Simulation summary

- orthorhombic palladium monosilicide in Pnma, #62, MnP prototype, b < a < c setting, pure shear stress on (010) along [100], other strains free to relax: DFT-r2SCAN interatomic distance of the most elongated Pd-Si neighbor pair at 0% applied shear strain 2.593 Å, interatomic distance of the most elongated Pd-Si neighbor pair at 1.4% applied shear strain 2.614 Å, interatomic distance of the most elongated Pd-Si neighbor pair at 3.5% applied shear strain 2.649 Å, interatomic distance of the most elongated Pd-Si neighbor pair at 7% applied shear strain 2.719 Å, interatomic distance of the most elongated Pd-Si neighbor pair at 10.5% applied shear strain 2.807 Å, interatomic distance of the most elongated Pd-Si neighbor pair at 14% applied shear strain 2.910 Å